formula	space group	system	measured	functional	remark	result
Ti₈PdNi₃ intermetallic	P4/mmm, no. 123	neutral Pd_Ti (site 2 of 4), 48-atom supercell	-	BEEF-vdW	-	D(E) averaged from about 0.4 eV below to about 0.4 eV above E_F 0.938 states/eV per atom; spin polarisation in the vicinity of the Fermi level -0.37 %; total magnetization of the cell 1.902 Bohr magnetons; maximum local spin moment 0.222 Bohr magnetons
niobium gallium carbide Nb₃Ga₂C	P4₁32, no. 213	(001) slab, 3.5 Å slab	-	HSE06	-	WF 3.9 eV
potassium sodium phosphide KNa₂P	-	film, in (110) orientation,, thickness: approx. 8 Å, indexing: ordered cell, substitution: Li for outermost Na	-	PBEsol+D3(BJ)	-	conduction band minimum below the vacuum level 2.9 eV
Pb₃SnSe₃Te	Amm2, no. 38	-	-	SOGGA11-X	-	calculated width of the largest electronic gap close to E_F 1.497 eV; calculated electronic gap between occupied and empty levels 1.497 eV
Mg₂STe	R3m, no. 160	-	-	r2SCAN	-	E_form -1.3 eV atom⁻¹
CsLiTeBr4Cl2	C2	-	-	PBEsol	-	static ε_r 9
Ta₇Nb₇V₇C₁₂P₂	P1, no. 1	middle dopant pair	-	SG4	-	D(E) averaged from about 0.4 eV below to about 0.4 eV above E_F 0.536 states/eV per atom
yttrium platinum silicide Y₂PtSi	Amm2, no. 38	(010) slab, 9.9 Å slab	-	TASK	-	WF 3.4 eV
Sr₂Ta₂O₇ (strontium pyrotantalate)	Cmcm, no. 63	Y_Sr (12-fold site), substituted fraction x = 1/8	undoped Sr2Ta2O7 (Cmcm): band gap 4.5 eV	optB88-vdW	-	calculated width of the largest electronic gap close to E_F 3.152 eV; calculated electronic gap between occupied and empty levels 0.000 eV
Sn2PtS5Se	Cm	-	-	PBEsol	-	calculated E_g^dir 1.284 eV
TaW7	P-4m2	-	-	PBEsol	-	E_form 0.1 eV atom⁻¹
Sr5Ca	Pmmn	(010) surface, 6.2 Å film	-	PET-OMat-S (machine-learned potential)	-	specific surface energy 0.3 J/m^2
Bi₄SeTe₅	C2/m, no. 12	-	-	PBEsol	-	separation of the closest pair of atoms 2.891 Å
hafnium titanium chromium carbide HfTi₃CrC₅	R3m, no. 160	neutral v_Hf, 40-atom supercell	-	r2SCAN	doubtful: the cells may be in different spin or electronic states, so their differences needn't come from the stated change	D(E) averaged from about 0.4 eV below to about 0.4 eV above E_F 0.324 states/eV per atom; spin polarisation in the vicinity of the Fermi level 25.85 %; total magnetization of the cell 6.205 Bohr magnetons; maximum local spin moment 1.839 Bohr magnetons
Hf₄MoPd₃ intermetallic	P4/mmm, no. 123	(110) slab, 4.6 Å slab	-	HSE06	-	D(E) averaged from about 0.2 eV below to about 0.2 eV above E_F 0.638 states/eV per atom
barium lanthanum aluminum germanide BaLaAl₂Ge₂	P-3m1, no. 164	-	-	HSE06	-	D(E) averaged from about 0.4 eV below to about 0.4 eV above E_F 0.370 states/eV per atom
La₂Co₄Ge₃As	P4mm, no. 99	neutral Asᵢ, 30-atom cell, μ_i = μ_i(pure element)	-	PET-OMat-S (machine-learned potential)	-	formation energy 2.5 eV
Si (silicon)	-	(311) slab, 16.4 Å slab, dangling bonds saturated with H	-	r2SCAN	-	conduction band minimum below the vacuum level 3.8 eV
(010) monoclinic tungsten diphosphide surface	-	6.3 Å slab	-	PET-OMat-S (machine-learned potential)	-	specific surface energy 1.7 J/m^2
Ca2Pt3AlGe4	P-4m2	neutral Ge interstitial, 30-atom cell	-	r2SCAN	-	D(E) averaged from about 0.4 eV below to about 0.4 eV above E_F 0.343 states/eV per atom
Ta4WMo3	Pmmm	neutral Mo vacancy (site 1 of 2), 32-atom cell, from the pure elements	-	r2SCAN+SOC	-	formation energy 3.6 eV
Ba2MgF6	P-3m1	-	-	r2SCAN	-	E_form -4.1 eV atom⁻¹
Ge3SeS2	Ima2	-	-	rev-vdW-DF2	-	E_form -0.3 eV atom⁻¹
IrRh₄ intermetallic	-	film, in (110) orientation,, ~8 Å slab cut parallel to {210} of the cubic parent structure, with Cu occupying the outermost Rh sites	-	HSE12s	-	calculated energy band gap 0.0 eV